With PBEsol, we obtain for Fe2CoO3 in I4/mmm, no. 139 (remark: doubtful) an E_form of -0.80 eV/atom.

With PBEsol, we obtain for InAl2GaAs3Sb in Cm an E_form of -0.26 eV/atom.

With r2SCAN+D4, we obtain for Cd2ZnS3 in C2, no. 5 (remark: doubtful: it includes the strain energy of another functional's geometry) an E_form of -0.91 eV/atom.

With PBEsol, we obtain for a sheet of MoSSe in P-3m1 (1 layer) (remark: doubtful: it includes the strain energy of another functional's geometry) an E_form of -0.83 eV/atom.